Crystal, Space group, Functional, Result
barite-type CaSO4, Pnma, r²SCAN, electron effective mass along the b axis 0.64 m_0; electron effective mass along the a axis 0.82 m_0; electron m* (∥ c) 1.1 m_0
rhombohedral Na₄Tm₃ScTe₈, "R3̄m, #166", r2SCAN+rVV10, electron effective mass in the ab plane 0.51 m_0; electron m* (∥ c) 0.91 m_0
triclinic MgTi₈O₁₆, "P1, #1", r2SCAN+U, electron effective mass at 9° from the b axis 1.2 m_0; electron mass 8° off the ab-plane normal 3.1 m_0; electron eff. mass (6° off the (100) normal) 16 m_0
La2CuTiSe5, Cmc21, r²SCAN, electron effective mass along the a axis 1.2 m_0; electron m* (∥ c) 2.0 m_0; electron effective mass along the b axis 3.9 m_0
Hf2RuPdSb2, I-42d, r²SCAN, electron effective mass in the ab plane 0.72 m_0; electron m* (∥ c) 1.2 m_0
Rb2PdBi2, Cmcm, r2SCAN+rVV10, electron effective mass along the a axis 0.068 m_0; electron m* (∥ c) 0.68 m_0; electron effective mass along the b axis 3.8 m_0
SrV2O6, C2/m, r²SCAN, electron effective mass along the b axis 5.8 m_0; electron mass 22° off the ab-plane normal 18 m_0
monoclinic ErYO₂(OH)₂, "Pm, #6", r²SCAN, electron effective mass along the b axis 0.41 m_0; electron eff. mass (8° off the (100) normal) 0.51 m_0; electron effective mass at 8° from the c axis 0.59 m_0
rhombohedral Cs₃(B₁₂H₁₂)Cl, "R3̄m, #166", r²SCAN, electron effective mass in the ab plane 0.42 m_0; electron m* (∥ c) 0.49 m_0
Fe2VBr8, C2/m, r2SCAN+U+rVV10, electron m* (∥ c) 5.2 m_0
monoclinic Rb₂U₃Se₈, "C2/m, #12", r2SCAN+rVV10, electron effective mass along the b axis 0.26 m_0
triclinic C₁₁H₁₂ClFN₂O₂, "P1̄, #2", r2SCAN+rVV10, electron effective mass at 9° from the b axis 3.1 m_0; electron mass 9° off the ab-plane normal 11 m_0; electron eff. mass (2° off the (100) normal) 18 m_0
monoclinic K₃Y₂NpTe₆, "C2/m, #12", r2SCAN+rVV10, electron effective mass at 2° from the a axis 0.40 m_0; electron effective mass along the b axis 0.50 m_0; electron mass 2° off the ab-plane normal 0.77 m_0
orthorhombic CsCuPaSe₃, "Cmcm, #63", r2SCAN+rVV10, electron effective mass along the a axis 3.1 m_0; electron m* (∥ c) 12 m_0; electron effective mass along the b axis 23 m_0
CsAgLaCl5, C2/c, r2SCAN+rVV10, electron effective mass along an axis tilted 9 degrees from [101] 11 m_0; electron effective mass along an axis tilted 19 degrees from [101̄] 18 m_0; electron effective mass along the b axis 22 m_0
orthorhombic Pr₂US₅, "Pnma, #62", r²SCAN, electron effective mass along the a axis 0.73 m_0; electron effective mass along the b axis 0.75 m_0; electron m* (∥ c) 0.97 m_0